At the ωB97M-V//r2SCAN+rVV10 level, the reaction H2(g) + CH3* → H* + CH4(g) (exchange with a surface group; the molecule's H atom bonds to the surface group's C atom, and the rest of the molecule stays on the surface) at a surface In atom on (0001) surface of InN, hydrogen-terminated away from the reaction site (H on three top atoms in four, a neighbouring In bears H, 1.30 nm² cell) (remark: not checked against measurements) shows an E_ads of the unreacted molecule (negative = bound) of -0.22 eV, a net reaction energy including product desorption, from separated reactants to separated products of -0.25 eV, an E_rxn with the gaseous product still adsorbed, relative to the separated reactants of -0.67 eV and an E_des (product) of 0.42 eV.
According to HSE06 ΔSCF on r2SCAN+rVV10 geometries, a Si atom (in H6NSi2; bonded to 3 H and N; one of 2 alike) of reacted trisilylamine (split into SiH3 (on O) and H6NSi2 (on Zr)) on bare m-ZrO2(-111) surface (coverage 0.75 per nm²) (remark: not checked against measurements; other products may be lower) has a ΔBE(Si 2p3/2) vs. Si bonded to 3 H and N in SiH3(NSi2H6)(g) of -1.30 eV.
At the PBE0-D3(BJ)//ωB97X-D3(BJ) level, the gas-phase dissociative ionization e⁻ + SiCl2(OtBu) → SiCl2 + OtBu⁺ (rearranged) + 2 e⁻ (remark: not checked against measurements) shows a thermodynamic energy threshold E_thr at 0 K of 9.03 eV.
At the r2SCAN+rVV10 level, an inhibitor layer of CF3C2H4SH (bound by CF3C2H4SH → C3H4SF3* + ½ H2) on bare W(110) (1.48 nm² cell) (remark: this method missed its lab check on layers' densities and losses; its electronic state is in doubt) shows a ΔE_rxn per added molecule, 0 → 0.7 nm⁻² of -2.66 eV, a ΔE_rxn per added molecule, 0.7 → 1.3 nm⁻² of -2.73 eV, a ΔE_rxn per added molecule, 1.3 → 2 nm⁻² of -2.83 eV, a ΔE_rxn per added molecule, 2 → 2.7 nm⁻² of -2.83 eV, a ΔE_rxn per added molecule, 2.7 → 3.4 nm⁻² of -2.83 eV and a ΔE_rxn per added molecule, 3.4 → 4 nm⁻² of -2.77 eV.